Task: estimate the PBEsol result for MgCu2SiSSe3 [Cm].
Answer: lowest zone-centre optic mode frequency (negative when imaginary) 57.28 1/cm

Task: estimate the PET-OMat-S (machine-learned potential) result for Ti₂VRh [P4/mmm].
Answer: lowest zone-centre optic mode frequency (negative when imaginary) 151.8 1/cm

Task: estimate the rev-vdW-DF2 result for Lu₂S₂Se [Immm] (remark: doubtful: the pseudopotential, basis or grid may have caused an error).
Answer: lowest zone-centre optic mode frequency (negative when imaginary) -46.29 1/cm

Q: What does HISS give for TiRh₂Al₃ [P4/mmm] (under biaxial strain of +0.75% in the (001) plane)?
A: The lowest zone-centre optic mode frequency (negative when imaginary) is 119.2 1/cm.

Q: What does HSE06 give for Na3Sr3AsSb2 [P-62m] (at 3 GPa)?
A: The lowest zone-centre optic mode frequency (negative when imaginary) is 92.68 1/cm.

Q: What does PBEsol give for Ga₅PAs₂Sb₂ [Imm2]?
A: The lowest zone-centre optic mode frequency (negative when imaginary) is 46.16 1/cm.

Q: What does PET-OMat-S (machine-learned potential) give for PbCdSn₂Sb₄ [I4̄] (under biaxial strain of +0.8% in the (001) plane)?
A: The lowest zone-centre optic mode frequency (negative when imaginary) is 19.78 1/cm.

Q: What does HSE06+D3(BJ) give for AsNS₂F₆ [C2/m] (at p = 0.5 GPa)?
A: The lowest zone-centre optic mode frequency (negative when imaginary) is 55.66 1/cm.

Q: What does optB86b-vdW give for wurtzite cadmium(II) sulfide?
A: The lowest zone-centre optic mode frequency (negative when imaginary) is 41.13 1/cm.

Q: What does rVV10 give for SiNH₆F [R3m]?
A: The lowest zone-centre optic mode frequency (negative when imaginary) is -219.3 1/cm.

Task: estimate the HISS+SOC result for BeIn2SnAs2P2 [C2] (at 3 GPa).
Answer: lowest zone-centre optic mode frequency (negative when imaginary) 79.26 1/cm

Q: What does PBEsol+D3(BJ) give for plumbic chloride (PbCl₄) [I4̄2m]?
A: The lowest zone-centre optic mode frequency (negative when imaginary) is 57.47 1/cm.